ordered Mg0.5Cd0.5S [P-4m2, tetragonal], biaxial ε_∥ = -1.2%, (001) plane by BLYP => V/N 25.3 Å³/atom
LaMgGa2Al [I-4m2, tetragonal] by hybrid DFT (HSE06) => V/N 21.5 Å³/atom
Pd6Ge2Si [P-6, hexagonal] by DFT (PBEsol) => V/N 14.5 Å³/atom
Ba4Hg2BiAsSb2 [Pm, monoclinic] by r²SCAN0 => V/N 36.6 Å³/atom